| Formula | Case | Method | Remark | Result |
|---|---|---|---|---|
| CH₂CHCH₂ adsorbed on Ni/Si-terminated NiSi(111) | 1.16 nm² cell | r2SCAN+rVV10//rev-vdW-DF2 | not checked against measurements; the surface itself rearranges | average formation energy per adsorbed species at 6.0 per square nanometre, relative to CH₄ and H₂ in the gas phase 2.88 eV; average formation energy per adsorbed species at 6.9 per square nanometre, relative to CH₄ and H₂ in the gas phase 3.13 eV |
| an adlayer of MeCp on Al/Sc-terminated Al3Sc(111) | 2.03 nm² cell | optB88-vdW//rev-vdW-DF2 | not checked against measurements; the surface itself rearranges | average formation energy per adsorbed species at 2.5 per square nanometre, relative to CH₄ and H₂ in the gas phase 5.00 eV; average formation energy per adsorbed species at 3.0 per square nanometre, relative to CH₄ and H₂ in the gas phase 5.13 eV; average formation energy per adsorbed species at 3.4 per square nanometre, relative to CH₄ and H₂ in the gas phase 5.33 eV; average formation energy per adsorbed species at 3.9 per square nanometre, relative to CH₄ and H₂ in the gas phase 5.67 eV |